Simulation summary

With RPBE, we obtain for LaLuO3 (lanthanum lutetium oxide) [P2_1/m] (remark: doubtful: it includes the strain energy of another functional's geometry) a formation energy from the elements of -3.29 eV per atom.
Calculations on the (010) surface of IrSiTa [Pnma] (t_film = 5.7 Å) with DFT-PBEsol yield a surface energy γ of 3.13 J/m².
Calculations on a two-dimensional crystal of Cl4Cr3InO4 with DFT-r2SCAN (remark: doubtful) yield an electron affinity (EA) of 4.62 eV.
With PBE+D3(BJ), we obtain for the point defect Nb_Mo⁰ in MoNbS2Se2 [P3m1] (24 atoms/cell) (remark: doubtful) an average DOS within approximately ±0.4 eV of the Fermi level of 0.514 states/eV per atom.
With DFT (LDA), we obtain for Se substituting for Br in K2OsBr6 [Fm-3m] (1 in 24) a DOS spin polarization near E_F of -37.66 %, a cell spin magnetic moment of 4.895 μB and a maximum site-projected spin moment of 1.349 μB.
Calculations on a two-dimensional crystal of ordered PtTe0.25S0.75Se with DFT-PBEsol yield a ⟨d_NN⟩ of 2.446 angstrom, an out-of-plane distance between the outermost atoms of 2.953 angstrom, a lattice parameter along the a axis of 7.324 angstrom, a mean separation ⟨d⟩ between sulfur and its 3 closest neighbors of 2.398 angstrom and a mean separation ⟨d⟩ between tellurium and its 3 closest neighbors of 2.638 angstrom.
With DFT-PBEsol, we obtain for AlGa2In3N6 [P31m] a formation energy from the elements of -0.35 eV per atom.
Calculations on the point defect V_Si⁰ (site 3 of 4) in IrPdPt2Si4 [Pm] (32-atom supercell, +2% in-plane biaxial strain, (001)-oriented in the ordered crystal's frame, pure-element reservoirs) with PET-MAD-S 1.6 (machine-learned potential) yield a defect formation enthalpy ΔH_f of 1.92 eV.
With DFT-PBEsol, we obtain for a (001) film of VW2 (about 13 Å thick ({110} on the underlying cubic axes)) a lattice parameter along the a axis of 3.098 angstrom, a lattice constant b of 4.428 angstrom, a ⟨d_NN⟩ of 2.591 angstrom and an out-of-plane distance between the outermost atoms of 10.61 angstrom.
With DFT (LDA), we obtain for a two-dimensional crystal of ordered Zr0.5Ti0.5Se2 [P2/m] (2-layer stack) a cleavage energy E_cl of 0.28 J/m².
With DFT-PBE, we obtain for a (101) film of Hg (about 12 Å thick) (remark: doubtful) an average DOS within approximately ±0.2 eV of the Fermi level of 0.206 states/eV per atom.
Calculations on Ca10ZnCdO12 [C2/m] with mBJ yield an electron effective mass of 0.63 m0.
With DFT-PBE, we obtain for the point defect Ru_Co in Al2CoCu [P4/mmm] (with 25% ruthenium) an average DOS within approximately ±0.4 eV of the Fermi level of 0.383 states/eV per atom, a DOS spin polarization near E_F of -0.86 %, a cell spin magnetic moment of 0.757 μB and a maximum site-projected spin moment of 0.457 μB.
With DFT-PBE, we obtain for the (11-20) surface of CuScTe2 [P3m1] (t_film = 6.4 Å) a theoretical band gap of 0.50 eV.
Calculations on the (100) surface of CN2Nb4 [I-4m2] (t_film = 10.9 Å) with DFT-PBEsol yield a ⟨d_NN⟩ of 2.119 angstrom, a z_max − z_min of the slab's atomic positions of 9.109 angstrom and a min. internuclear distance of 2.040 angstrom.
Calculations on CGe7 [P-43m] with DFT-r2SCAN yield a D_calc of 5.467 g/cm^3, a ⟨d_NN⟩ of 2.232 angstrom, a lattice parameter along the a axis of 5.407 angstrom, a mean separation ⟨d⟩ between carbon and its 4 closest neighbors of 2.115 angstrom and a mean separation ⟨d⟩ between germanium and its 4 closest neighbors of 2.382 angstrom.
Calculations on the (11-20) surface of ordered ZnSe0.5Te0.5 [R3m] (t_film = 6.2 Å) with DFT-PBEsol yield a surface energy γ of 0.36 J/m².
Calculations on ordered GaSe0.5S0.5 [R3m] with revPBE+D3(BJ) (remark: doubtful: it includes the strain energy of another functional's geometry) yield a formation energy from the elements of -0.64 eV per atom.
Calculations on a sheet of BiSb3Se3Te3 [Pm] (1 layer) with PBE+D3(BJ) yield a cleavage energy E_cl of 0.44 J/m².
With DFT-PBEsol, we obtain for a (001)-oriented film of AgAu4 (film thickness ~7 Å, {110}-oriented with respect to the parent cubic axes, Pt in place of the outermost Au) an average DOS within approximately ±0.2 eV of the Fermi level of 0.689 states/eV per atom.
Calculations on the point defect Se_F (next to 3 F, 1 Lu, 3 O and 3 Y) in F2LuO2Y [R3m] (substitution level 1/8) with r²SCAN+D3(BJ) yield a cell spin magnetic moment of 1 μB and a maximum site-projected spin moment of 0.522 μB.
With DFT (LDA), we obtain for Cd5Sn [R32] an average DOS within approximately ±0.4 eV of the Fermi level of 0.371 states/eV per atom.
With DFT-PBEsol, we obtain for Sb substituting for Si (site 4 of 4) in MoSi4C5 [P3m1] (1 in 16) an average DOS within approximately ±0.4 eV of the Fermi level of 0.232 states/eV per atom.
Calculations on N3NbTa2 [R32] with DFT-PBE yield a formation energy from the elements of -1.13 eV per atom.